Q: What does SevenNet-0 (machine-learned potential) give for Ti6Al2PN [C2/m]?
A: The V/N is 15.6 Å^3/atom.

Q: What does r²SCAN+SOC give for B incorporated on the C sublattice (B_{C}) (next to 3 Hf, 1 Nb and 2 V) in VHf₂NbC₄ [P1̄] (site fraction 1/16) (remark: doubtful: it includes the strain energy of another functional's geometry)?
A: The substitutional energy is 0.56 eV.

Task: estimate the r²SCAN result for the (001) facet of LaPdIn₂ [Cmcm] (18.7 Å thick film).
Answer: work function φ 3.93 eV

Task: estimate the HSE12s+SOC result for a thin film exposing the (110) face of BaSr₂Zn (~8 Å thick, indexed on the ordered crystal's axes, outermost Ba replaced by Ca).
Answer: calculated band gap 0.00 eV

Task: estimate the vdW-DF result for the (100) facet of KIO₂F₂ [Pca2₁] (12.4 Å thick film).
Answer: valence band maximum below the vacuum level 6.01 eV

Q: What does r²SCAN give for Pt₃Ni [P6̄m2]?
A: The a-axis length is 2.736 angstrom and the c is 8.923 angstrom.

Task: estimate the PET-OMat-S (machine-learned potential) result for the (100) facet of Co₄Pt₄Ni [I4/mmm] (7.9 Å thick film).
Answer: specific surface energy 2.22 J m-2

Q: What does PBEsol give for Br incorporated on the F sublattice (Br_{F}) in elpasolite-type K₂LiFeF₆ (site fraction 1/24)?
A: The substitutional energy is 3.32 eV.